Calculated properties

Within DFT-r2SCAN, a (001)-oriented Ba3Ta5O15 surface (space group P4/mbm) is found to have a surface energy per unit area of 1.19 J/m².

a (114)-oriented YbAgS2 surface (space group I4_1/amd) was studied in r²SCAN+rVV10 (remark: perhaps lowered by a distortion), where its surface energy per unit area equals 0.88 J/m².